DFT results

| Formula | Symmetry | Case | Method | Result |
|---|---|---|---|---|
| MgGa2GeN4 | I-42m | - | BEEF-vdW | computed largest energy gap near the Fermi level 2.278 eV; computed HOMO-LUMO energy gap ΔE$_{HL}$ 2.278 eV |
| Ag1 B1 C4 N4 | P-43m | tungsten at the silver position (W$_\text{Ag}$), site fraction 1/4 | HSE06 | computed largest energy gap near the Fermi level 2.227 eV; total magnetization of the cell 1 Bohr magnetons; max. atomic spin moment m$_s$ 0.259 Bohr magnetons |